Within PBEsol, Mn₄Al₃In [I4/mmm] is found to have an electronic density of states near the Fermi level (within about 0.4 eV) of 0.597 states/eV per atom, a spin polarisation in the vicinity of the Fermi level of -40.49 %, a GH of 80.28 GPa, a Young's modulus (Voigt–Reuss–Hill average) of 201.3 GPa, a highest zone-center phonon frequency of the computed cell of 351.9 cm-1 and a largest atomic spin magnetic moment of 2.445 μ_B. Within LDA, Cd₃Pt₆CoNi₂ [C2/m] is found to have an electronic density of states near the Fermi level (within about 0.4 eV) of 0.933 states/eV per atom, a spin polarisation in the vicinity of the Fermi level of -37.03 % and a largest atomic spin magnetic moment of 1.858 μ_B. Ag₄S₃ [I4₁/amd] was studied in HSE06, where its electronic density of states near the Fermi level (within about 0.4 eV) equals 0.352 states/eV per atom. Hf2MnNi [Immm] was studied in LDA, where its electronic density of states near the Fermi level (within about 0.4 eV) equals 0.801 states/eV per atom. TiTa3Nb2C6 [P3m1] was studied in vdW-DF3-opt2, where its electronic density of states near the Fermi level (within about 0.4 eV) equals 0.329 states/eV per atom. Within LDA, LaCo₂Sb₂ [Fmmm] is found to have an electronic density of states near the Fermi level (within about 0.4 eV) of 0.840 states/eV per atom, a spin polarisation in the vicinity of the Fermi level of -33.72 % and a largest atomic spin magnetic moment of 0.779 μ_B. Within LDA, WCo₃AlCu [I4/mmm] is found to have an electronic density of states near the Fermi level (within about 0.4 eV) of 1.047 states/eV per atom, a spin polarisation in the vicinity of the Fermi level of -9.98 % and a largest atomic spin magnetic moment of 0.292 μ_B. TiMo₃S₂Se₆ [P3m1] (biaxially strained by -4.5% in the (0001) plane) was studied in sX-LDA, where its electronic density of states near the Fermi level (within about 0.4 eV) equals 0.132 states/eV per atom. Ga₂SbTe₂Se₂ [Cm] was studied in HSE06, where its electronic density of states near the Fermi level (within about 0.4 eV) equals 0.384 states/eV per atom. V₁₀InGa [C2/m] (biaxially strained by -2% in the (100) plane) was studied in HSE06, where its electronic density of states near the Fermi level (within about 0.4 eV) equals 0.537 states/eV per atom, its energy relative to the unstrained structure equals 12.20 meV atom⁻¹ and its average in-plane stress (σxx + σyy)/2 (tensile > 0) equals -7.271 GPa. Zr₈Pt₂AgAu [I4/mmm] ((100) biaxial strain, ε∥ = -2.4%, ε⊥ = 0) was studied in PBEsol, where its electronic density of states near the Fermi level (within about 0.4 eV) equals 0.632 states/eV per atom, its energy relative to the unstrained structure equals 22.52 meV atom⁻¹ and its average in-plane stress (σxx + σyy)/2 (tensile > 0) equals -7.931 GPa. Within HSE03, La₆MnZnN₂ [I4/mmm] is found to have an electronic density of states near the Fermi level (within about 0.4 eV) of 0.691 states/eV per atom, a spin polarisation in the vicinity of the Fermi level of -7.45 % and a largest atomic spin magnetic moment of 4.807 μ_B.